DFT results

When a (110)-oriented surface of Pt2Pd (I4/mmm, #139) (slab thickness = 5.9 Å) is calculated with r2SCAN, the surface energy is 1.98 J/m2.
We ran PBEsol on a neutral Pd vacancy in Sc2PdZn5 (P21/m) (32-atom cell) and found that its average DOS within approximately ±0.4 eV of the Fermi level is 0.468 states/eV per atom.
We ran PBEsol on the (010) surface of CaY5Se6 (C2/m) (18.1 Å film) and found that its work function Φ is 2.90 eV.
We ran SevenNet-0+D3(BJ) (machine-learned potential) on AgCuF6 (R-3, #148) and found that its lowest optical phonon frequency at Γ (imaginary shown as negative) is 97.04 1/cm.